{"compound": "trigonal Br2 Cs3 F1", "space_group": "P-3m1, No. 164", "method": "r²SCAN", "formation energy [eV/atom]": -2.3}